Calculated properties

- Al2Au (space group Fm-3m, No. 225), free-standing (111) slab, 3.12 nm thick,, slab of 27 atomic layers cleaved to leave Al 0.87 Å above the underlying Au plane on each face: r2SCAN meta-GGA (remark: not checked against measurements) E − E_bulk per atom at 0 K 0.089 eV per atom, effective surface energy γ_eff at 0 K (excess energy per nominal area) 1.23 J m-2
- corundum (Al2O3), fluorine–carbon defect pair (F_{O}–C_{O}), charge 0, spin 1/2, about C1 symmetry, nucleus: Al with 5 O at 1.88 to 2.06 Å and 1 C at 1.90 Å, 1.9 Å from the atom with the most spin: DD-PBE0 on HSE06 geometries ²⁷Al nuclear quadrupole coupling constant (NQCC) -14.4 MHz, N↑ − N↓ in the atom's Voronoi cell 0.022 electrons
- single Zr adatom at a close-packed step on the Nb(110) surface: DFT (PBEsol) nearest-neighbour distance to Nb at the foot of the step 2.73 Å, net Bader charge at the bottom of the step 0.44 e, magnitude of the Hirshfeld-partitioned spin moment at the step foot 0.00 Bohr magnetons
- AlF(N(CH3)2)2(ads) on Al-terminated ZrAl3(110) in the D0₂₃ structure: detailed balance with unit sticking on rev-vdW-DF2 (remark: this method missed its lab check on binding energies) log10 of the rate constant for desorption in s⁻¹ at 200 °C -12.4, log10 of the rate constant for desorption in s⁻¹ at 300 °C -6.8, log10 of the rate constant for desorption in s⁻¹ at 400 °C -2.9
- adsorbate-free W (110) facet, C atom (in C8H10O2Ru; bonded to 3 H and C; one of 2 alike) of the adsorbed product of the step Ru(dmbd)(CO)3 → Ru(dmbd)(CO)2* + CO* (dmbd = 2,3-dimethylbutadiene), at a coverage of 0.88/nm²: RPBE ΔSCF on r²SCAN+rVV10 geometries (remark: not checked against measurements; the product may have lower forms) core-level C 1s binding-energy shift (relative to C bonded to 3 H and C in gaseous Ru(dmbd)(CO)3, after adding the adsorbate-free surface's work function) -1.56 eV
- gas-phase reaction Ta(NtBu)(NMe2)3 + NH3 → Ta(NtBu)(NH2)(NMe2)2 + HNMe2: ωB97M-V//PBE0-D3(BJ) (remark: not checked against measurements) reaction enthalpy at 298 K 8.6 kJ/mol, Gibbs free energy of reaction at 298 K and 1 bar -4 kJ/mol, Gibbs free energy of reaction at 500 K and 1 bar -15 kJ/mol, Gibbs free energy of reaction at 700 K and 1 bar -25 kJ/mol
- Al3Pd2 (space group P-3m1, No. 164), freestanding 0.98-nm-diameter nanowire oriented along the [2-1-10] direction, 20 atoms/cell, cell formula Al12Pd8: PBEsol + non-self-consistent spin-orbit coupling on rescaled r²SCAN geometries density of states at the Fermi level 0.332 states/(eV atom)
- the product complex of the gas-phase abstraction NbCl5 + GeH3 → NbCl4 + GeH3Cl, doublet: PBE0-D3(BJ)//ωB97X-D3(BJ) (remark: not checked against measurements) enthalpy at 298 K with respect to the infinitely separated reactants -150.1 kJ/mol
- AlN(10-10), with one OH on each top Al and one H on each top N, etch step *Al + *OH + HF(g) + NH3(g) → *Al-F + H2O(g) + NH3(g) (HF turning OH into H2O, with NH3 as the proton's relay), 0.93 nm² cell: HSE06-D3(BJ)//r²SCAN+rVV10 (remark: not checked against measurements; the surface is metastable, as it has a lower form) total binding energy of the two coadsorbed reactants relative to the free molecules and surface (negative if bound) -1.27 eV, relative energy of the separated products (separated reactants = 0) -0.38 eV, adsorbed product complex energy with respect to the isolated reactants -1.38 eV, total desorption energy of the two gaseous products 1.00 eV
- near-interface Ge dangling bond with three Ge back-bonds at GeO2/Ge(001), 1.5 Å into the Ge from interface 2, total charge 0, reaction: Ge• + H2O → Ge-OH + H: LC-ωPBE (remark: one path at one site in one model; more than one step, with one saddle converged; not checked against measurements) forward barrier height 1.51 eV
- amorphous In-Ga oxide (In:Ga = 1:1), In atom (bonded to 5 O; 3.71 Å from the defect) at an O vacancy (charge +2; the missing O was bonded to 3 Ga; nearest metals Ga at 2.0 Å, Ga at 2.2 Å, Ga at 2.3 Å, Ga at 3.2 Å and In at 3.5 Å): LAK on r²SCAN geometries (remark: such values missed their lab check, which had only other elements; a learned potential made the glass) quadrupole coupling constant C_Q of ¹¹⁵In 190 MHz
- H-terminated Ge(110) except at the reaction site, reaction GeH3* + H* → GeH2* + H2(g) (elimination from an adsorbed fragment; the group's H leaves with the other site's H) at two bonded surface atoms (Ge-GeH3 and Ge-H), 1.36 nm² supercell: HSE06-D3(BJ)//r²SCAN+rVV10 with a ωB97M-V cluster correction (remark: not checked against measurements) ΔE‡ 2.25 eV
- Ge4SeS3 (space group P-1), Er on Ge's site, an ordered alloy, on the 2i site with 3 S neighbours at a mean 2.44 Å, with the pure elements as reservoirs: rev-vdW-DF2 with HSE06 band edges (remark: the guest's 4f shell is frozen; not checked against measurements) formation energy ΔEf with the Fermi level at the center of the bandgap -3.12 eV, stable charge state q at midgap EF 1 e
- Al- and Mo-codoped o-Hf0.5Zr0.5O2 (Pca2₁), Al at 12.5% and Mo at 6.25% of the cation sublattice, at zero stress, one Hf13Zr13Al4Mo2O64 SQS realization, spatially uniform switching, roles of polar and spacer layers exchanged: r²SCAN+rVV10 (remark: not checked against measurements) energy difference between the reversed and initial states at fixed dopant positions -18.7 meV per formula unit, half of the polarisation reversal 2P_s along the c-axis 35.5 μC/cm2
- bare RuAl(110), ordered monolayer of the amine C12H27N (R-NH2 → RNH2*, R = dodecyl), 3.99 molecules per nm², 1 per cell: optB88-vdW on rev-vdW-DF2 geometries (remark: this kind of calculation missed its lab check; r2SCAN+rVV10's magnetism here may be an artefact; such changes were mostly too negative; noisy by about 0.05 eV) work function shift ΔΦ on coating -2.60 eV
- ZnSe (F-43m) with Br on 3.12% of the Se sites (6.9×10²⁰ cm⁻³), periodic array of neutral dopants, at the undoped r2SCAN lattice, no spin-orbit coupling: TASK on r²SCAN geometries (remark: not checked against measurements) rms electron–impurity matrix element times supercell volume at momentum transfer 0.55 Å⁻¹, 1.38 eV from the band edge 23 eV Å³
- NiCl2 (10-14) with one NiCl2 unit added, reaction Ni* + 2 Cl* + THF(g) → NiCl2(THF)(g) at the added Ni atom (originally bonded to 4 Cl), 1.44 nm² supercell: rev-vdW-DF2//r²SCAN+rVV10 (remark: not checked against measurements) net reaction energy per atom removed 0.33 eV
- bilayer of GaSe-type GaInS2 (S-Ga-In-S from the bottom) on SnS2 in AbC AccA stacking, site order bottom to top, uppercase = anion, coherently strained layers: rev-vdW-DF2 (remark: not checked against measurements) valence band edge Ev relative to the vacuum above the top surface -6.682 eV, conduction band edge Ec relative to the vacuum level on the upper side -5.774 eV
- amorphous InGaZnO_x (In/Ga/Zn molar ratio 3/2/1), O atom (bonded to 3 In and 1 Zn at 2.11 to 2.22 Å), pristine, quenched model 6: HSE06 on r²SCAN geometries (remark: such values missed their lab check; a learned potential made the glass; the sign means little, as η is near 1) ¹⁷O quadrupolar coupling constant C_Q -3.56 MHz
- zircon-type O4SiZr, vacancy–vacancy defect pair (V_{O}–V_{O}), charge -2, atom: Si with 3 O at 1.70 to 1.71 Å, 1.3 Å from the defect: r2SCAN meta-GGA (remark: the vacancy's electrons may be shared out unevenly) net Bader charge on Si in the ground state 1.73 e, shift in the QTAIM atomic charge of Si from its value in the defect-free crystal -1.46 e
- gas-phase insertion reaction of SiF2 with SiH2I2 giving SiH2ISiF2I: ωB97M-V//ωB97X-D3(BJ) Eckart-barrier tunneling enhancement factor at the highest saddle point at 100 °C 1, Eckart-barrier tunneling enhancement factor at the highest saddle point at 200 °C 1, Eckart-barrier tunneling enhancement factor at the highest saddle point at 300 °C 1, Eckart-barrier tunneling enhancement factor at the highest saddle point at 400 °C 1
- SiO2(101) (α-cristobalite, 4.9 single silanols/nm²), band of the O-H stretch of hydrogen-bonded OH bonded to Si (one mode per cell) at the reacting site after the step O-HfCl3* + O → O-HfOCl2* + Cl (earlier: HfCl4 binds at O-H and loses Cl as HCl), 1.6 nm² surface cell: r²SCAN+rVV10 (remark: the product may have lower forms) mean bond distance of the stretching bonds 0.981 Å, axial component of the bond's Cartesian interatomic force constant 40.1 eV/Å², H-bond length d(H···O) 1.72 Å
- amorphous InGaZnO_x (In/Ga/Zn molar ratio 2/1/3), Ga atom (bonded to 4 O; 2.60 Å from the defect) at an O vacancy holding two H (charge +2; as one H on metal and a hydroxyl; the missing O was bonded to 1 Ga and 3 Zn; nearest metals Zn at 1.9 Å, Zn at 2.0 Å, Zn at 2.3 Å, Ga at 3.1 Å and Zn at 3.4 Å): r2SCAN meta-GGA (remark: not checked against measurements; a learned potential made the glass; without the cell's charged background, about 0.2 eV higher per unit of positive charge; with the core hole its sign may differ) initial-state chemical shift of the Ga 1s binding energy from its mean in the defect-free film 0.13 eV, Ga 1s binding energy shift without final-state effects, relative to the same atom in the absence of the defect 0.15 eV
- m-HfO2, hydrogen–scandium defect pair (H_{i}–Sc_{Hf}), charge state -1, total spin 1/2, approximate point group C1: HSE06 hybrid DFT (remark: this charge is never the stable one) total spin population on the H atoms 0.18 electrons, total spin population on the Hf atoms 0.50 electrons, total spin population on the O atoms 0.32 electrons, total spin population on the Sc atoms 0.01 electrons
- *Al(CH3)3 → *Al(CH3)2 + *CH3 on Mo(321) (CH3 precoverage 7.2 nm⁻²), supercell area of 1.11 nm²: harmonic transition-state theory on RPBE//rev-vdW-DF2 (remark: it may split as it lands; the saddle has no imaginary mode on a rigid slab; the layer rearranges into a higher form than its reference, and a lower one may exist; the search may have missed a lower arrangement of the layer; may be too fast, as any rise to the separated fragments isn't counted; the reactant is unbound in this method, so this means little) log10 k_fwd (s⁻¹) at 200 °C -11.8, log10 k_fwd (s⁻¹) at 300 °C -8.1, log10 k_fwd (s⁻¹) at 400 °C -5.5
- (2×2)-O/Ru(0001), 0.25 ML in hcp hollow sites, band of the bend of CH bonded to two C and Ru (mixed with the C-C stretch of CH bonded to two C and Ru; the 2nd highest in wavenumber of 7 such; 2 modes per cell) at the reacting site after the step RuCp2 → Ru(C5H5)* + C5H5*, 1.0 nm² surface cell: r²SCAN+rVV10 (remark: not checked against measurements; the product may have lower forms) out-of-plane IR intensity per cell 0.0 km/mol
- single adsorbed platinum atom on (0001)-oriented cobalt strained 3% in biaxial tension: r²SCAN+rVV10 (remark: this method missed its lab check on metal adatoms) Eb of the adatom relative to the free atom (negative = bound) -5.483 eV
- GaSb (F-43m) with S on 3.12% of the Sb sites (5.5×10²⁰ cm⁻³), periodic array of neutral dopants, at the undoped r2SCAN+rVV10 lattice, no spin-orbit coupling: TASK on r²SCAN geometries (remark: not checked against measurements; the sampled k-points may miss some valleys) electron Fermi energy (EF − Ec) with the donors replaced by host atoms and their electrons compensated by jellium 0.540 eV
- gas-phase insertion ScCp2Cl + SiH2 → Sc(SiH2Cl)Cp2: ωB97X-D3(BJ) (remark: the bond is only partly broken in the product) entropy of reaction at 298 K and 1 bar -170.1 J/(mol K), ZPE contribution to the enthalpy of reaction 15.4 kJ/mol
- Rh(C2H4)2Cp adsorbed on Rh(211) precovered with 7.9 NH per nm², 1.78 nm² cell: rev-vdW-DF2 adsorbate net charge from Bader charge analysis -0.02 e, ΔΦ (after minus before adsorption) -0.11 eV, highest harmonic vibrational frequency of the adsorbate 3153 cm^-1
- one excess H2O in molecular or dissociated (2 OH) form in a-InGaZnO (In/Ga/Zn = 1/4/1), EF = Ec, gaseous water as reference: HISS (remark: a learned potential made the glass; not checked against measurements, and a related check on crystals missed; without dispersion) SD of ΔHf over void-adjacent sites, q = 0, 2 OH 0.44 eV, site-to-site standard deviation of the formation energy at void-adjacent sites for the undissociated molecule, q = 0 0.27 eV
- CoSi (space group P2_13, No. 198), free-standing (110) slab, 1.86 nm thick,, 36-atomic-layer slab, Si-terminated on both sides, each cut 0.58 Å above the next Co/Si layer: r2SCAN meta-GGA (remark: this method missed its lab check on elements' work functions; magnetic here, unlike the bulk, perhaps spuriously) electron work function 5.04 eV